According to r2SCAN-D4/SMD//B3LYP-D4 with 12 explicit outer waters, the 2-electron reduction of aqueous [GeF(OH)₄]⁻ to [GeF(OH)₂]⁻ with uptake of 2 H⁺ and loss of 2 H₂O (remark: the method's mean absolute error on like measurements is 0.30 V) has a standard potential E° vs. SHE of -0.25 V. According to r²SCAN, an In atom (bonded to 5 O; 2.81 Å from the defect) at interstitial H (charge +1; as a hydroxyl; nearest metals Ga at 2.4 Å, Ga at 2.4 Å, Zn at 2.6 Å, Zn at 2.7 Å and In at 2.8 Å) in amorphous indium gallium zinc oxide with an atomic ratio of In:Ga:Zn = 1:2:1 (remark: such values missed their lab check, which had only other elements; a learned potential made the glass) has a ¹¹⁵In NQCC (C_Q) of -123 MHz and a quadrupolar asymmetry parameter ηQ of 0.39. According to ωB97M-V/C-PCM//B3LYP-D4, the aqueous-phase reaction of H2O with Si(SiH₃)(OH)₂-SiH₃ (Si cluster model) that breaks the Si-Si bond (1 extra explicit H2O, pure water, associative mechanism) (remark: this method missed its lab check) has a free energy of activation ΔG_act (25 °C, max. rise from reactants or any prior minimum) of 115.9 kJ mol⁻¹ and a log10 of the per-bond transition state theory rate in s⁻¹ at 25 °C in pure H2O of -7.5. According to PBEsol ΔSCF on HSE06 geometries, a C atom (bonded to 1 C at 1.65 Å and 3 Si at 1.91 to 1.94 Å; 1.3 Å from the defect's centre; 1.3 Å into the 4H-SiC from the interface at the Si face (0001) of 4H-SiC) at a regular C-C bond with added O (charge 0; 0.5 Å into the 4H-SiC from the interface at the Si face (0001) of 4H-SiC) in a stack of model 4 of SiO₂ on polar 4H-SiC surfaces (remark: atoms' shifts narrowly missed their lab check; one small model of the interface; a bond of the stack has broken; the named bond stays whole, and another breaks) has a C 1s XPS chemical shift from the mean binding energy in the defect-free 4H-SiC interior of 0.63 eV, a ΔE_init(C 1s) relative to the mean binding energy inside defect-free 4H-SiC of 0.55 eV and a final-state shift ΔE_final(C 1s) vs. the mean line inside defect-free 4H-SiC of 0.08 eV. At the r2SCAN+rVV10//rev-vdW-DF2 level, the reaction Ir(cod)(Cp)* → Ir(cyclo[CCHCHCHCH])(cod)* + H* on Ir(111) precovered with 5.6 CO per nm² (1.61 nm² cell, cod: 1,5-cyclooctadiene) (remark: the same calculation in rev-vdW-DF2 missed its lab check on clean surfaces' barriers; the barrier may be too low, as DFT didn't follow the whole path; the top lies below the separated reactants or products) shows an intrinsic activation energy of the surface step, from the adsorbed reactant of -0.08 eV and a change in transition-state energy from the clean surface, with both energies relative to the gas of 0.01 eV. At the harmonic transition-state theory on r2SCAN+rVV10//rev-vdW-DF2 level, the reaction Ru(cymene)(chd)* → Ru(cyclo[CH2CHCHCHCHCH])(cymene)* + H* on Ru(0001) precovered with 7.5 O per nm² (1.59 nm² cell, chd: 1,3-cyclohexadiene, cymene: p-cymene) (remark: the same calculation in rev-vdW-DF2 missed its lab check on clean surfaces' barriers; any barrier to entering the layer is left out; may be too fast, as any rise to the separated fragments isn't counted) shows a decadic logarithm of the reactive sticking coefficient at 300 °C in the absence of blocking by the layer of 0.0. According to optB88-vdW on rev-vdW-DF2 geometries, an ordered monolayer of the thiol C6HF5S (R-SH → RS* + ½ H2, R = pentafluorophenyl) on clean NiAl(110) surface (remark: not checked against measurements; a small difference, which magnifies errors) has a differential reaction energy per molecule from 2.89 to 3.46 molecules/nm² (negative = favorable) of -1.7 eV and a differential reaction energy per molecule from 3.46 to 4.33 molecules/nm² (negative = favorable) of -0.9 eV. According to HSE06-D3(BJ)//r2SCAN+rVV10 with a ωB97M-V cluster correction, the etch step (*O)SiF3 + HCl(g) → *OH + SiClF3(g) (HCl breaking the last Si-O back bond; once the site has reacted with 2 HF) on α-cristobalite SiO₂ (101) slab, NH₂ coverage 4.9 nm⁻² (supercell cross-section 1.63 nm²) (remark: not checked against measurements; a proton is already shared or passed in the adsorbed state; the surface is metastable, as it has a lower form) has a ΔE_ads prior to reaction (< 0 when bound) of -0.81 eV.